Calculated properties

When a complex of substitutional yttrium on the zirconium site and substitutional germanium on the zirconium site (YZr–GeZr) in m-zirconium dioxide (charge 0, spin 1/2, about C1 symmetry, nucleus: Zr with 7 O at 2.07 to 2.21 Å, 2.18 Å from the atom with the most spin) is calculated with PBEsol on HSE06 geometries (remark: a lower, rearranged state exists), the C_Q(⁹¹Zr) is -26.5 MHz and the ∫(ρ↑ − ρ↓) dV over the atom's Voronoi cell is -0.005 electrons.

We ran PBEsol on HSE06 geometries on Ta on Hf's site next to Y on Hf's site in HfZrO4 [Pc] (polar orthorhombic phase, Hf and Zr in alternate (001) planes, charge +1, spin 1/2, about C1 symmetry, nucleus: Zr with 7 O at 2.04 to 2.26 Å, 3.13 Å from the atom with the most spin) (remark: a lower, rearranged state exists) and found that its C_Q(⁹¹Zr) is 21.2 MHz and its ∫(ρ↑ − ρ↓) dV over the atom's Voronoi cell is -0.006 electrons.